First-principles data

Q: What does AM05 give for Co2Hf4SbSn (P-1, triclinic) (remark: doubtful: it includes the strain energy of another functional's geometry)?
A: The formation energy from the elements is -0.45 eV per atom.

Task: estimate the DFT-PBEsol result for a neutral Pd vacancy (site 3 of 5) in WPd12Sn3 (P4/mmm) (32-atom cell, from the pure elements).
Answer: E_f 1.42 eV

Task: estimate the DFT (LDA) result for an As3In4P(10-10) slab (R-3m, rhombohedral) (5.7 Å thick film).
Answer: electron work function 4.65 eV

Task: estimate the DFT-PBEsol result for Pb substituting for Au in K3Au3As2 (R-3m) (1 in 12).
Answer: substitution energy E_sub 1.58 eV

Q: What does DFT-r2SCAN give for a BaS3Y2(10-10) slab (P-3m1, trigonal) (6.9 Å thick film)?
A: The surface energy σ is 1.25 J m-2.

Q: What does DFT-PBEsol give for Al3MoRu4 (I4/mmm, tetragonal)?
A: The bulk modulus B0 is 245 GPa.

Q: What does HISS give for GaGeRu6 (P-6m2, hexagonal)?
A: The largest normal-mode wavenumber at the simulation cell's Brillouin-zone center is 277.5 cm-1.

Q: What does PET-OMAD-S (machine-learned potential) give for a neutral N interstitial in Au3CuGa4Sr2 (C222, orthorhombic) (30-atom supercell, referenced to the pure elements)?
A: The E_f is 0.66 eV.